Calculated properties

free film of brookite (Pbca) TiO2, with water at a chemical potential of -1.5 eV from a free molecule's energy at 0 K, from bulk and surface energies alone by LDA on r²SCAN+rVV10 geometries (remark: the same calculation in r2SCAN+rVV10 missed its lab check; probably wrong, as the bulk phases come out in the wrong order; rough under about 2 nm) → thickness above which it is more stable than the rutile (P42/mnm) phase (at that phase's density) 1.9 nm